First-principles data

1. beta-gallium oxide (C2/m, no. 12), substitutional Ni on the Ga site (Ni(Ga)), charge -1, spin 1, on the Ga site with 6 O at a mean 2.00 Å, about Cs symmetry, nucleus: Ga with 4 O at 1.80 to 1.88 Å, 3.35 Å from the atom with the most spin, mean of 2 alike: PBEsol on HSE06 geometries (remark: the isotropic part lacks core polarization) gallium-69 contact hyperfine constant 13.1 MHz, ⁶⁹Ga anisotropic hyperfine parameter b (A∥ = a + 2b) 0.95 MHz
2. wurtzite GaN (P63mc), Ga on N's site, charge 0, spin 1, about C3v symmetry, nucleus: Ga with 4 Ga at 2.22 to 2.31 Å, part of the defect and with the most spin: PBEsol on HSE06 geometries (remark: the isotropic part lacks core polarization) gallium-69 contact hyperfine constant -21.0 MHz, ⁶⁹Ga anisotropic hyperfine parameter b (A∥ = a + 2b) -63.2 MHz
3. IGZO (InGaZnO₄) (P2/m, no. 10), vacancy-Hf pair (Vac(Zn)–Hf(In)), Ga and Zn ordered in rows, charge 0, spin 1/2, on the In site with 6 O at a mean 2.19 Å, about C1 symmetry, nucleus: Ga with 5 O at 1.87 to 2.18 Å, 1.89 Å from the atom with the most spin: PBEsol on HSE06 geometries (remark: this charge is never the stable one; the isotropic part lacks core polarization) gallium-69 contact hyperfine constant -83.7 MHz, ⁶⁹Ga anisotropic hyperfine parameter b (A∥ = a + 2b) -1.09 MHz